Q: What does transition-state theory on PBEsol give for a single Mo adatom at a close-packed step, with Ni in every second site of its edge, of Mo(110) (remark: the same calculation in r2SCAN+rVV10 missed its lab check on barriers; the adatom is metastable, as it's lower once it enters or rearranges the surface; the added element's arrangement is assumed)?
A: The terrace hopping rate per path at 25 °C is 3.2 s⁻¹, the terrace hopping rate per path at 100 °C is 750 s⁻¹, the terrace hopping rate per path at 250 °C is 380000 s⁻¹ and the terrace hopping rate per path at 400 °C is 1.2e+07 s⁻¹.

Task: estimate the transition-state theory on r2SCAN+rVV10 result for an Cu self-adatom at a close-packed step on Cu(100), Ag impurities filling alternate edge positions (remark: this method missed its lab check on barriers; the adatom is metastable, as it's lower once it enters or rearranges the surface; the added element's arrangement is assumed).
Answer: terrace hopping rate per path at 25 °C 110 s⁻¹, terrace hopping rate per path at 100 °C 14000 s⁻¹, terrace hopping rate per path at 250 °C 3.7e+06 s⁻¹ and terrace hopping rate per path at 400 °C 8e+07 s⁻¹

Q: What does transition-state theory on RPBE with PBEsol's prefactor give for a single Rh adatom at a B-type step on Rh(111) (remark: the same calculation in r2SCAN+rVV10 missed its lab check on barriers)?
A: The terrace hopping rate per path at 25 °C is 2.5e+09 s⁻¹, the terrace hopping rate per path at 100 °C is 9.7e+09 s⁻¹ and the terrace hopping rate per path at 250 °C is 4.6e+10 s⁻¹.

Q: What does transition-state theory on RPBE with PBEsol's prefactor give for a single Cu adatom at a B step (with a triangular microfacet) of Pt(111) (remark: the same calculation in r2SCAN+rVV10 missed its lab check on barriers; the program warned about an electronic state)?
A: The terrace hopping rate per path at 25 °C is 6.3e+09 s⁻¹, the terrace hopping rate per path at 100 °C is 2.1e+10 s⁻¹ and the terrace hopping rate per path at 250 °C is 8.2e+10 s⁻¹.

Task: estimate the transition-state theory on RPBE with r2SCAN+rVV10's prefactor result for a single Mo atom adsorbed at the B step edge (triangular microfacet) of Au(111) (remark: the same calculation in r2SCAN+rVV10 missed its lab check on barriers; the adatom is metastable, as it's lower once it enters or rearranges the surface; only a scale, as the barrier is under 3 kT).
Answer: terrace hopping rate per path at 250 °C 1.2e+11 s⁻¹ and terrace hopping rate per path at 400 °C 2.1e+11 s⁻¹

Task: estimate the transition-state theory on r2SCAN+rVV10 with RPBE's prefactor result for a single Ru atom adsorbed at the B step edge (triangular microfacet) of Ni(111) (remark: this method missed its lab check on barriers; the adatom is metastable, as it's lower once it enters or rearranges the surface; only a scale, as the barrier is under 3 kT).
Answer: terrace hopping rate per path at 250 °C 1.8e+11 s⁻¹ and terrace hopping rate per path at 400 °C 3.1e+11 s⁻¹

Q: What does transition-state theory on RPBE with r2SCAN+rVV10's prefactor give for a single Ru adatom at a close-packed step of W(110) (remark: the same calculation in r2SCAN+rVV10 missed its lab check on barriers)?
A: The terrace hopping rate per path at 25 °C is 0.0016 s⁻¹, the terrace hopping rate per path at 100 °C is 1.7 s⁻¹, the terrace hopping rate per path at 250 °C is 5000 s⁻¹ and the terrace hopping rate per path at 400 °C is 410000 s⁻¹.

Task: estimate the transition-state theory on RPBE with PBEsol's prefactor result for a single Pd adatom at an A step (with a square microfacet) of Pd(111) (remark: the same calculation in r2SCAN+rVV10 missed its lab check on barriers; the slab's magnetism may be an artefact).
Answer: terrace hopping rate per path at 25 °C 2.9e+10 s⁻¹ and terrace hopping rate per path at 100 °C 6.7e+10 s⁻¹

Task: estimate the transition-state theory on r2SCAN+rVV10 with PBEsol's prefactor result for an isolated Ru adatom at the A-type step (square microfacet) of Ru(0001), with every third edge site occupied by Zn (remark: this method missed its lab check on barriers; the adatom is metastable, as it's lower once it enters or rearranges the surface; the slab's magnetism may be an artefact; the added element's arrangement is assumed).
Answer: terrace hopping rate per path at 25 °C 100 s⁻¹, terrace hopping rate per path at 100 °C 13000 s⁻¹, terrace hopping rate per path at 250 °C 3.3e+06 s⁻¹ and terrace hopping rate per path at 400 °C 7.2e+07 s⁻¹

Task: estimate the transition-state theory on PBEsol with r2SCAN+rVV10's prefactor result for a single Cu atom adsorbed at the B step edge (triangular microfacet) of Ir(111) (remark: the same calculation in r2SCAN+rVV10 missed its lab check on barriers).
Answer: terrace hopping rate per path at 25 °C 3.2e+09 s⁻¹, terrace hopping rate per path at 100 °C 1.2e+10 s⁻¹ and terrace hopping rate per path at 250 °C 5.3e+10 s⁻¹

Q: What does transition-state theory on RPBE give for a single adatom of Mo at a step of type A (square microfacet) on Co(0001) (remark: the same calculation in r2SCAN+rVV10 missed its lab check on barriers; functionals disagree on its spin)?
A: The terrace hopping rate per path at 25 °C is 2.9e+07 s⁻¹, the terrace hopping rate per path at 100 °C is 3e+08 s⁻¹, the terrace hopping rate per path at 250 °C is 4.2e+09 s⁻¹ and the terrace hopping rate per path at 400 °C is 1.9e+10 s⁻¹.